DFT results

At the r2SCAN+rVV10 level, the band of the bend of OH bonded to Si (mixed with the motion of the slab's own bonds; Si-O stretch of OH bonded to Si; the lower in wavenumber of 2 such; 2 modes per cell) at the reacting site before the step O-HfCl3* + O → O-HfOCl2* + Cl (earlier: HfCl4 binds at O-H and loses Cl as HCl) on SiO₂(101) (α-cristobalite, 4.9 single silanols/nm²) (lateral cell size 1.6 nm²) (remark: less sure, as it couples to atoms that were held) shows a proportion of the band due to the named motion of 63 %.